Compound, Symmetry, Case, Functional, Remark, Result
Li3 Zn1, "Fm-3m, no. 225", -, r²SCAN+D3(BJ)-ATM, -, average volume per atom 15.8 Å³ per atom
Ca1 Co4 Ge4 Sr1, "Cmmm, no. 65", -, r2SCAN, -, density ρ 6.532 g/cc; avg. NN distance rNN 2.482 Å; a-axis lattice constant 5.614 Å; b lattice parameter 10.54 Å; cell length c 5.618 Å; mean Co-site bond distance (CN = 4) 2.316 Å
Pb4 S1 Se4 Sr1, "Immm, no. 71", -, evGW0@PBEsol, -, computed E_gap 1.27 eV
Al7 Ga1 N4 Sb4, "R3m, no. 160", -, HSE12s+SOC, -, computed E_gap 0.00 eV
Pb2ZrHfO6, R3m, -, r2SCAN, -, lowest zone-centre optic mode frequency (negative when imaginary) -49.44 cm⁻¹
Cr1 Ir3, "Pm-3m, no. 221", (110) in-plane biaxial strain of +0.75%, LDA (VWN), -, D(E) averaged from about 0.2 eV below to about 0.2 eV above EF 0.764 states/eV per atom; average band velocity magnitude at EF 5.337 10⁵ m/s; spin polarization around the Fermi energy 40.15 %; maximum local spin moment 1.531 μ_B
Ge1 I2 Sr4 Te1, "P2/m, no. 10", -, PBE0, -, computed smallest valence-to-conduction band gap at the same k-point 1.336 eV
Hf2 S4 Se2 Zr1, "P3m1, no. 156", -, r²SCAN+D3(BJ), -, formation energy from the elements -1.78 eV/atom
Al1 In1 Se2 Sr1 Te2, "Pnc2, no. 30", -, PBEsol, doubtful, average electronic part of the relative permittivity 7.919; long-wavelength index of refraction (isotropic average) 2.814
Mo1 N4 Ta2 W1, "Amm2, no. 38", -, r2SCAN, -, density ρ 13.86 g/cc; avg. NN distance rNN 2.191 Å; a-axis lattice constant 2.903 Å; b lattice parameter 5.743 Å; cell length c 10.03 Å; mean N-site bond distance (CN = 6) 2.205 Å
Ge1 S1 Se1, "P2/m, no. 10", -, LDA, -, lowest zone-centre optic mode frequency (negative when imaginary) 87.07 cm⁻¹
Fe1 Ga2 Se4, "P-42m, no. 111", -, HSE06, not the ground state, computed E_gap 1.62 eV
Ag2 Cd1 Se2 Si1 Te2, "Fmm2, no. 42", -, PBEsol, -, formation energy from the elements -0.20 eV/atom
Al1 Sn1 Ti4, "C2/m, no. 12", -, PBEsol, -, lowest zone-centre optic mode frequency (negative when imaginary) 119.7 cm⁻¹; electron-phonon mass enhancement parameter λ 0.254; 300 K electron mean free path 5.463 nm
ordered Zr₀.₂₅Ti₀.₇₅Te₂, "R-3m, no. 166", under uniaxial strain of -1.5% in the [1-100] direction, LDA, -, average volume per atom 26.4 Å³ per atom
Be4 Cd1 S2 Se3, "Imm2, no. 44", under uniaxial strain of +3% in the [010] direction, r2SCAN, -, average volume per atom 18.3 Å³ per atom